We ran r²SCAN on OSeSn in P31 (+1% biaxial strain parallel to (0001)) and found that its perpendicular strain ε⊥ along the (0001) normal is -0.657 %. When cubic HOY in F-43m is calculated with GGA-PBEsol, the electron effective mass is 0.61 m0.